DFT results

At the HSEsol level, beta-NaFeO2-type ZnGeN2 shows an E_form of -0.36 eV atom⁻¹.
According to rev-vdW-DF2, WK2O4 (C2/m, monoclinic) has an E_form of -2.33 eV atom⁻¹. Measurements on it find a formation enthalpy of -1581.6 kJ/mol (monoclinic, 298 K).
At the vdW-DF-cx level, chalcopyrite GaCuSe2 shows an E_form of -0.43 eV atom⁻¹. In the lab, it shows a formation enthalpy of -316.6 kJ/mol, or -0.8203 eV/atom.
According to PET-OMat (a learned potential that was trained on PBE), at its own relaxed structure and not DFT's, Al2CuO4 spinel has an E_form of -2.26 eV atom⁻¹. Measurements on it find a formation enthalpy of -1823 kJ/mol (298 K).
According to LAK, zircon-type VGdO4 has an E_form of -3.29 eV atom⁻¹.
At the BLYP level, BaGa2Si2O8 (C2/c) shows an E_form of -2.62 eV atom⁻¹.
According to DFT (PBEsol), Ga2Na2GeS6 (Fdd2, orthorhombic) has an E_form of -0.82 eV atom⁻¹.
According to HSE06+D3, Ca4LaO10B3 (Cm, monoclinic) has an E_form of -3.16 eV atom⁻¹.